Calculated properties

Task: estimate the BEEF-vdW on rescaled rev-vdW-DF2 geometries result for N in place of one Si atom in the top plane of the Si-terminated C49-TiSi2(021) surface (axes a < c < b, N relaxes off the site) (remark: the same calculation in rev-vdW-DF2 missed its lab check on pure metals; the real surface would probably be partly covered by its own adatoms).
Answer: reaction energy of N-for-Si substitution by NH3 gas, with 3/2 H2(g) and solid Si as by-products 0.26 eV and segregation energy relative to the equivalent site 5.4 Å below the surface (negative if this site is favored) -2.28 eV

Q: What does unimolecular rate theory on CCSD(T)//PBE0-D3(BJ) give for gaseous CH3N(CH3)CHCHN(CH3)CH3 (10 Pa in 100 Pa of N2) (remark: the same calculation in ωB97M-V missed its lab check on main-group rates; faster routes may be missing)?
A: The log10 of an upper bound on the total one-step unimolecular decomposition rate in s⁻¹ at 100 °C is -14.4, the log10 of an upper bound on the total one-step unimolecular decomposition rate in s⁻¹ at 200 °C is -7.1, the log10 of an upper bound on the total one-step unimolecular decomposition rate in s⁻¹ at 300 °C is -2.4, the log10 of an upper bound on the total one-step unimolecular decomposition rate in s⁻¹ at 400 °C is 0.9 and the lower bound on decomposition temperature T_dec, defined by a total one-step unimolecular rate of 0.01 s⁻¹ is 310 °C.